Simulation summary

With r2SCAN, we obtain for an O atom (bonded to 2 In, 1 Ga and 1 Zn; 3.83 Å from the defect) at interstitial H (charge -1; as a hydroxyl; nearest metals Zn at 2.5 Å, Zn at 2.6 Å, Ga at 2.7 Å, Zn at 2.8 Å and Ga at 3.2 Å) in amorphous InGaZnO4 (cooled at 3 K/ps) (remark: not checked against measurements; a learned potential made the glass; metals trap two of the electrons, and in HSE06 such forms are almost never as stable as charge +1; includes a lasting rearrangement of the glass; without the cell's charged background, about 0.2 eV higher per unit of positive charge; with the core hole its sign may differ) an initial-state contribution to the O 1s binding energy shift from the average over O atoms in the defect-free film of -0.18 eV and an O 1s binding energy shift in the initial-state approximation, relative to the same atom without the defect of -0.15 eV. With r2SCAN, we obtain for an O atom (bonded to 3 In and 1 Ga; 3.97 Å from the defect) at an O vacancy (charge +2; the missing O was bonded to 2 In and 1 Zn; nearest metals Zn at 2.1 Å, In at 2.2 Å, In at 2.3 Å, In at 3.3 Å and Zn at 3.5 Å) in amorphous In-Ga-Zn oxide (In:Ga:Zn = 2:1:3) (remark: not checked against measurements; a learned potential made the glass; without the cell's charged background, about 0.2 eV higher per unit of positive charge; with the core hole its sign may differ) an initial-state contribution to the O 1s binding energy shift from the average over O atoms in the defect-free film of -0.14 eV and an O 1s binding energy shift in the initial-state approximation, relative to the same atom without the defect of 0.08 eV. With r2SCAN, we obtain for an O atom (bonded to 1 In and 2 Ga; 3.74 Å from the defect) at interstitial H (charge +1; as a hydroxyl; nearest metals Ga at 2.5 Å, Ga at 2.5 Å, Ga at 2.7 Å, Ga at 2.8 Å and Ga at 3.1 Å) in amorphous In-Ga-O with In:Ga = 1:5 (remark: not checked against measurements; a learned potential made the glass; without the cell's charged background, about 0.2 eV higher per unit of positive charge; with the core hole its sign may differ) an initial-state contribution to the O 1s binding energy shift from the average over O atoms in the defect-free film of -0.04 eV and an O 1s binding energy shift in the initial-state approximation, relative to the same atom without the defect of 0.30 eV. With r2SCAN, we obtain for an O atom (bonded to 2 In and 2 Zn; 3.56 Å from the defect) at an O vacancy holding one H (charge +1; as H on metal; the missing O was bonded to 1 In and 3 Zn; nearest metals Zn at 1.7 Å, In at 2.2 Å, Zn at 2.4 Å, Zn at 2.5 Å and In at 3.3 Å) in amorphous In-Zn-O with In:Zn = 1:1 (remark: not checked against measurements; a learned potential made the glass; without the cell's charged background, about 0.2 eV higher per unit of positive charge; with the core hole its sign may differ) an initial-state contribution to the O 1s binding energy shift from the average over O atoms in the defect-free film of 0.04 eV and an O 1s binding energy shift in the initial-state approximation, relative to the same atom without the defect of 0.02 eV. Calculations on an O atom (bonded to 1 In and 2 Ga; to 2 In and 2 Ga without the defect; 2.91 Å from the defect) at an O vacancy holding two H (charge 0; as two H on metals; the missing O was bonded to 2 In and 1 Ga; nearest metals Ga at 1.9 Å, In at 2.1 Å, In at 2.2 Å, Ga at 3.6 Å and In at 3.7 Å) in amorphous In-Ga-O with In:Ga = 1:1 with r2SCAN (remark: not checked against measurements; a learned potential made the glass; with the core hole its sign may differ) yield an initial-state contribution to the O 1s binding energy shift from the average over O atoms in the defect-free film of -0.39 eV and an O 1s binding energy shift in the initial-state approximation, relative to the same atom without the defect of -0.19 eV. Calculations on an O atom (of a hydroxyl; neighbours In at 2.21 Å (which has 6 O), In at 2.25 Å (5 O), In at 2.37 Å (6 O); H at 1.000 Å; 1.0 Å from the defect) at interstitial H (charge +1; as a hydroxyl; nearest metals Zn at 2.3 Å, In at 2.6 Å, In at 2.7 Å, In at 2.8 Å and In at 2.9 Å) in amorphous multicomponent oxide with In, Ga and Zn cations in a mole ratio of 5:1:3 with r2SCAN (remark: not checked against measurements; a learned potential made the glass; without the cell's charged background, about 0.2 eV higher per unit of positive charge; with the core hole its sign may differ) yield an initial-state contribution to the O 1s binding energy shift from the average over O atoms in the defect-free film of 0.41 eV and an O 1s binding energy shift in the initial-state approximation, relative to the same atom without the defect of 0.60 eV. With r2SCAN, we obtain for an O atom (bonded to 1 In and 3 Zn; 3.99 Å from the defect) at an O vacancy holding one H (charge -1; as H on metal; the missing O was bonded to 3 In and 1 Zn; nearest metals In at 1.7 Å, Zn at 2.0 Å, Zn at 2.2 Å, Zn at 2.7 Å and Zn at 3.0 Å) in amorphous In-Zn-O with In:Zn = 1:3 (remark: not checked against measurements; a learned potential made the glass; it may ionize in a larger cell; metals trap two of the electrons, and in HSE06 such forms are almost never as stable as charge +1; without the cell's charged background, about 0.2 eV higher per unit of positive charge; with the core hole its sign may differ) an initial-state contribution to the O 1s binding energy shift from the average over O atoms in the defect-free film of 0.50 eV and an O 1s binding energy shift in the initial-state approximation, relative to the same atom without the defect of 0.03 eV. With r2SCAN, we obtain for an O atom (bonded to 1 In, 1 Ga and 1 Zn; 2.62 Å from the defect) at an O vacancy (charge +2; the missing O was bonded to 2 In and 2 Zn; nearest metals In at 2.0 Å, In at 2.2 Å, Zn at 2.7 Å, Zn at 3.2 Å and Zn at 3.7 Å) in amorphous multicomponent oxide with In, Ga and Zn cations in a mole ratio of 1:3:2 (remark: not checked against measurements; a learned potential made the glass; without the cell's charged background, about 0.2 eV higher per unit of positive charge; with the core hole its sign may differ) an initial-state contribution to the O 1s binding energy shift from the average over O atoms in the defect-free film of 0.37 eV and an O 1s binding energy shift in the initial-state approximation, relative to the same atom without the defect of 0.36 eV. Calculations on an O atom (bonded to 3 Ga; 2.94 Å from the defect) at an O vacancy (charge 0; the missing O was bonded to 3 Ga; nearest metals Ga at 1.6 Å, Ga at 1.6 Å, Ga at 1.9 Å, Ga at 3.4 Å and Ga at 3.5 Å) in glassy Ga₂O₃ with r2SCAN (remark: not checked against measurements; a learned potential made the glass; with the core hole its sign may differ) yield an initial-state contribution to the O 1s binding energy shift from the average over O atoms in the defect-free film of 0.01 eV and an O 1s binding energy shift in the initial-state approximation, relative to the same atom without the defect of 0.13 eV. Calculations on an O atom (bonded to 1 In and 2 Ga; 2.64 Å from the defect) at interstitial H (charge -1; as a hydroxyl; nearest metals Ga at 2.5 Å, Ga at 2.6 Å, In at 2.7 Å, In at 2.7 Å and In at 2.8 Å) in amorphous multicomponent oxide with In, Ga and Zn cations in a mole ratio of 2:1:1 with r2SCAN (remark: not checked against measurements; a learned potential made the glass; metals trap two of the electrons, and in HSE06 such forms are almost never as stable as charge +1; includes a lasting rearrangement of the glass; without the cell's charged background, about 0.2 eV higher per unit of positive charge; with the core hole its sign may differ) yield an initial-state contribution to the O 1s binding energy shift from the average over O atoms in the defect-free film of -0.16 eV and an O 1s binding energy shift in the initial-state approximation, relative to the same atom without the defect of -0.15 eV. With r2SCAN, we obtain for an O atom (bonded to 1 In, 2 Ga and 1 Zn; 2.99 Å from the defect) at an O vacancy holding one H (charge +1; as H on metal; the missing O was bonded to 1 Ga and 2 Zn; nearest metals Ga at 1.8 Å, Zn at 1.9 Å, Zn at 2.3 Å, Zn at 2.6 Å and Ga at 3.3 Å) in amorphous In-Ga-Zn oxide (In:Ga:Zn = 1:3:6) (remark: not checked against measurements; a learned potential made the glass; without the cell's charged background, about 0.2 eV higher per unit of positive charge; with the core hole its sign may differ) an initial-state contribution to the O 1s binding energy shift from the average over O atoms in the defect-free film of 0.44 eV and an O 1s binding energy shift in the initial-state approximation, relative to the same atom without the defect of 0.14 eV. Calculations on an O atom (bonded to 1 In and 2 Ga; 1.74 Å from the defect) at interstitial H (charge -1; as a hydroxyl; nearest metals Ga at 2.3 Å, Ga at 2.6 Å, Ga at 2.7 Å, In at 2.8 Å and Ga at 3.1 Å) in amorphous In-Ga-O with In:Ga = 1:2 with r2SCAN (remark: not checked against measurements; a learned potential made the glass; metals trap two of the electrons, and in HSE06 such forms are almost never as stable as charge +1; includes a lasting rearrangement of the glass; without the cell's charged background, about 0.2 eV higher per unit of positive charge; with the core hole its sign may differ) yield an initial-state contribution to the O 1s binding energy shift from the average over O atoms in the defect-free film of 0.49 eV and an O 1s binding energy shift in the initial-state approximation, relative to the same atom without the defect of 0.47 eV. With r2SCAN, we obtain for an O atom (neighbours Ga at 1.84 Å (which has 4 O), Ga at 1.88 Å (4 O), Zn at 2.06 Å (4 O), Zn at 2.44 Å (4 O)) in amorphous multicomponent oxide with In, Ga and Zn cations in a mole ratio of 1:1:2 (sample 5, generated by quenching, no defect introduced) (remark: not checked against measurements; a learned potential made the glass) an initial-state contribution to the O 1s binding energy shift from the average over O atoms in the defect-free film of 0.71 eV. Calculations on an O atom (bonded to 2 In and 1 Ga; 3.63 Å from the defect) at interstitial H (charge +1; as a hydroxyl; nearest metals Ga at 2.3 Å, Zn at 2.5 Å, Zn at 2.9 Å, In at 3.0 Å and In at 3.1 Å) in amorphous multicomponent oxide with In, Ga and Zn cations in a mole ratio of 2:2:1 with r2SCAN (remark: not checked against measurements; a learned potential made the glass; without the cell's charged background, about 0.2 eV higher per unit of positive charge; with the core hole its sign may differ) yield an initial-state contribution to the O 1s binding energy shift from the average over O atoms in the defect-free film of 0.04 eV and an O 1s binding energy shift in the initial-state approximation, relative to the same atom without the defect of 0.00 eV. With r2SCAN, we obtain for an O atom (neighbours Zn at 1.94 Å (which has 4 O), In at 2.08 Å (5 O), In at 2.13 Å (5 O); 2.63 Å from the defect) at an O vacancy holding two H (charge 0; as two H on metals; the missing O was bonded to 4 In; nearest metals In at 1.9 Å, In at 2.2 Å, In at 2.4 Å, In at 2.4 Å and Ga at 3.4 Å) in amorphous In-Ga-Zn oxide (In:Ga:Zn = 3:1:2) (remark: not checked against measurements; a learned potential made the glass; with the core hole its sign may differ) an initial-state contribution to the O 1s binding energy shift from the average over O atoms in the defect-free film of -0.48 eV and an O 1s binding energy shift in the initial-state approximation, relative to the same atom without the defect of -0.60 eV. Calculations on an O atom (bonded to 3 In and 1 Zn; 2.94 Å from the defect) at interstitial H (charge -1; as a hydroxyl; nearest metals Zn at 2.3 Å, Zn at 2.4 Å, In at 2.5 Å, In at 2.7 Å and In at 3.3 Å) in amorphous In-Ga-Zn oxide (In:Ga:Zn = 2:1:2) with r2SCAN (remark: not checked against measurements; a learned potential made the glass; metals trap two of the electrons, and in HSE06 such forms are almost never as stable as charge +1; includes a lasting rearrangement of the glass; without the cell's charged background, about 0.2 eV higher per unit of positive charge; with the core hole its sign may differ) yield an initial-state contribution to the O 1s binding energy shift from the average over O atoms in the defect-free film of 0.27 eV and an O 1s binding energy shift in the initial-state approximation, relative to the same atom without the defect of -0.23 eV. With r2SCAN, we obtain for an O atom (neighbours Zn at 1.95 Å (which has 4 O), Zn at 1.96 Å (4 O), Zn at 1.98 Å (4 O), In at 2.30 Å (5 O)) in amorphous multicomponent oxide with In, Ga and Zn cations in a mole ratio of 5:1:6 (sample 4, generated by quenching, no defect introduced) (remark: not checked against measurements; a learned potential made the glass) an initial-state contribution to the O 1s binding energy shift from the average over O atoms in the defect-free film of 0.29 eV. Calculations on an O atom (bonded to 2 In and 1 Zn; 3.44 Å from the defect) at interstitial H (charge +1; as a hydroxyl; nearest metals In at 2.4 Å, In at 2.5 Å, In at 2.6 Å, In at 2.8 Å and In at 3.3 Å) in amorphous In-Zn-O with In:Zn = 5:1 with r2SCAN (remark: not checked against measurements; a learned potential made the glass; without the cell's charged background, about 0.2 eV higher per unit of positive charge; with the core hole its sign may differ) yield an initial-state contribution to the O 1s binding energy shift from the average over O atoms in the defect-free film of -0.46 eV and an O 1s binding energy shift in the initial-state approximation, relative to the same atom without the defect of 0.19 eV. Calculations on an O atom (bonded to 3 Ga; 3.96 Å from the defect) at an O vacancy (charge 0; the missing O was bonded to 2 Ga and 2 Zn; nearest metals Zn at 1.6 Å, Ga at 1.6 Å, Zn at 2.2 Å, Ga at 2.3 Å and Ga at 3.2 Å) in amorphous Ga-Zn oxide (Ga:Zn = 5:1) with r2SCAN (remark: not checked against measurements; a learned potential made the glass; with the core hole its sign may differ) yield an initial-state contribution to the O 1s binding energy shift from the average over O atoms in the defect-free film of -0.25 eV and an O 1s binding energy shift in the initial-state approximation, relative to the same atom without the defect of -0.02 eV. Calculations on an O atom (neighbours Ga at 1.78 Å (which has 4 O), Zn at 1.91 Å (4 O), Zn at 1.93 Å (4 O); 2.27 Å from the defect) at an O vacancy holding one H (charge +1; as H on metal; the missing O was bonded to 2 Ga and 1 Zn; nearest metals Ga at 1.8 Å, Zn at 2.0 Å, Ga at 2.5 Å, Zn at 3.1 Å and Ga at 3.3 Å) in amorphous Ga-Zn-O with Ga:Zn = 2:1 with r2SCAN (remark: not checked against measurements; a learned potential made the glass; without the cell's charged background, about 0.2 eV higher per unit of positive charge; with the core hole its sign may differ) yield an initial-state contribution to the O 1s binding energy shift from the average over O atoms in the defect-free film of -0.23 eV and an O 1s binding energy shift in the initial-state approximation, relative to the same atom without the defect of 0.58 eV. Calculations on an O atom (bonded to 1 In and 2 Ga; 2.69 Å from the defect) at an O vacancy holding one H (charge +1; as H on metal; the missing O was bonded to 1 In and 2 Ga; nearest metals Ga at 1.7 Å, Ga at 1.9 Å, In at 2.2 Å, Ga at 3.4 Å and In at 3.4 Å) in amorphous multicomponent oxide with In, Ga and Zn cations in a mole ratio of 1:4:1 with r2SCAN (remark: not checked against measurements; a learned potential made the glass; without the cell's charged background, about 0.2 eV higher per unit of positive charge; with the core hole its sign may differ) yield an initial-state contribution to the O 1s binding energy shift from the average over O atoms in the defect-free film of 0.38 eV and an O 1s binding energy shift in the initial-state approximation, relative to the same atom without the defect of 0.16 eV. With r2SCAN, we obtain for an O atom (bonded to 3 In and 1 Zn; 3.56 Å from the defect) (the higher in shift of 2 such) at an O vacancy (charge +2; the missing O was bonded to 3 In; nearest metals In at 2.4 Å, In at 2.6 Å, In at 2.9 Å, In at 2.9 Å and Zn at 3.2 Å) in amorphous In-Ga-Zn oxide (In:Ga:Zn = 10:1:1) (remark: not checked against measurements; a learned potential made the glass; without the cell's charged background, about 0.2 eV higher per unit of positive charge; with the core hole its sign may differ) an initial-state contribution to the O 1s binding energy shift from the average over O atoms in the defect-free film of 0.45 eV and an O 1s binding energy shift in the initial-state approximation, relative to the same atom without the defect of 0.08 eV. Calculations on an O atom (bonded to 2 Ga and 1 Zn; 3.51 Å from the defect) at interstitial H (charge -1; as H on metal; nearest metals Ga at 1.6 Å, Ga at 2.2 Å, Ga at 3.0 Å, Zn at 3.1 Å and Zn at 3.3 Å) in amorphous Ga-Zn-O with Ga:Zn = 1:1 with r2SCAN (remark: not checked against measurements; a learned potential made the glass; usually not the lowest form at this charge; without the cell's charged background, about 0.2 eV higher per unit of positive charge; with the core hole its sign may differ) yield an initial-state contribution to the O 1s binding energy shift from the average over O atoms in the defect-free film of -0.37 eV and an O 1s binding energy shift in the initial-state approximation, relative to the same atom without the defect of -0.12 eV. Calculations on an O atom (bonded to 3 In; 3.43 Å from the defect) at interstitial H (charge -1; as a hydroxyl; nearest metals In at 2.5 Å, In at 2.6 Å, In at 2.7 Å, Zn at 2.8 Å and In at 2.8 Å) in amorphous multicomponent oxide with In, Ga and Zn cations in a mole ratio of 3:1:1 with r2SCAN (remark: not checked against measurements; a learned potential made the glass; metals trap two of the electrons, and in HSE06 such forms are almost never as stable as charge +1; includes a lasting rearrangement of the glass; without the cell's charged background, about 0.2 eV higher per unit of positive charge; with the core hole its sign may differ) yield an initial-state contribution to the O 1s binding energy shift from the average over O atoms in the defect-free film of -0.87 eV and an O 1s binding energy shift in the initial-state approximation, relative to the same atom without the defect of -0.05 eV. Calculations on an O atom (bonded to 2 In and 1 Ga; 3.64 Å from the defect) at an O vacancy holding two H (charge 0; as two H on metals; the missing O was bonded to 3 In; nearest metals In at 1.9 Å, In at 2.1 Å, In at 2.1 Å, In at 3.7 Å and In at 3.7 Å) in amorphous In-Ga-O with In:Ga = 3:1 with r2SCAN (remark: not checked against measurements; a learned potential made the glass; with the core hole its sign may differ) yield an initial-state contribution to the O 1s binding energy shift from the average over O atoms in the defect-free film of -0.60 eV and an O 1s binding energy shift in the initial-state approximation, relative to the same atom without the defect of 0.07 eV. Calculations on an O atom (bonded to 1 Ga and 3 Zn; 3.96 Å from the defect) at interstitial H (charge -1; as a hydroxyl; nearest metals Zn at 2.4 Å, Ga at 2.4 Å, Zn at 2.4 Å, Zn at 2.7 Å and Zn at 2.7 Å) in amorphous Ga-Zn-O with Ga:Zn = 1:2 with r2SCAN (remark: not checked against measurements; a learned potential made the glass; metals trap two of the electrons, and in HSE06 such forms are almost never as stable as charge +1; without the cell's charged background, about 0.2 eV higher per unit of positive charge; with the core hole its sign may differ) yield an initial-state contribution to the O 1s binding energy shift from the average over O atoms in the defect-free film of 0.04 eV and an O 1s binding energy shift in the initial-state approximation, relative to the same atom without the defect of -0.36 eV. Calculations on an O atom (bonded to 2 In and 1 Ga; 3.63 Å from the defect) at interstitial H (charge -1; as H on metal; nearest metals Zn at 1.7 Å, In at 2.0 Å, In at 2.6 Å, Zn at 3.0 Å and Ga at 3.1 Å) in amorphous In-Ga-Zn oxide (In:Ga:Zn = 1:2:1) with r2SCAN (remark: not checked against measurements; a learned potential made the glass; usually not the lowest form at this charge; without the cell's charged background, about 0.2 eV higher per unit of positive charge; with the core hole its sign may differ) yield an initial-state contribution to the O 1s binding energy shift from the average over O atoms in the defect-free film of -0.65 eV and an O 1s binding energy shift in the initial-state approximation, relative to the same atom without the defect of -0.22 eV. With r2SCAN, we obtain for an O atom (bonded to 3 In and 1 Zn; 2.35 Å from the defect) at interstitial H (charge +1; as a hydroxyl; nearest metals In at 2.4 Å, In at 2.6 Å, In at 2.7 Å, Zn at 2.7 Å and In at 3.1 Å) in amorphous In-Ga-Zn oxide (In:Ga:Zn = 4:1:1) (remark: not checked against measurements; a learned potential made the glass; without the cell's charged background, about 0.2 eV higher per unit of positive charge; with the core hole its sign may differ) an initial-state contribution to the O 1s binding energy shift from the average over O atoms in the defect-free film of 0.25 eV and an O 1s binding energy shift in the initial-state approximation, relative to the same atom without the defect of 0.13 eV. With r2SCAN, we obtain for an O atom (bonded to 4 Zn; 3.02 Å from the defect) at an O vacancy holding one H (charge -1; as H on metal; the missing O was bonded to 2 Ga and 1 Zn; nearest metals Ga at 1.7 Å, Zn at 1.8 Å, Ga at 2.5 Å, Zn at 3.1 Å and Zn at 3.3 Å) in amorphous Ga-Zn-O with Ga:Zn = 1:5 (remark: not checked against measurements; a learned potential made the glass; metals trap two of the electrons, and in HSE06 such forms are almost never as stable as charge +1; without the cell's charged background, about 0.2 eV higher per unit of positive charge; with the core hole its sign may differ) an initial-state contribution to the O 1s binding energy shift from the average over O atoms in the defect-free film of -0.56 eV and an O 1s binding energy shift in the initial-state approximation, relative to the same atom without the defect of -0.33 eV. With r2SCAN, we obtain for an O atom (bonded to 3 In; 3.21 Å from the defect) at an O vacancy (charge +2; the missing O was bonded to 4 In; nearest metals In at 2.2 Å, In at 2.5 Å, In at 2.9 Å, In at 3.0 Å and In at 3.6 Å) in glassy In₂O₃ (remark: not checked against measurements; a learned potential made the glass; without the cell's charged background, about 0.2 eV higher per unit of positive charge; with the core hole its sign may differ) an initial-state contribution to the O 1s binding energy shift from the average over O atoms in the defect-free film of 0.40 eV and an O 1s binding energy shift in the initial-state approximation, relative to the same atom without the defect of 0.27 eV.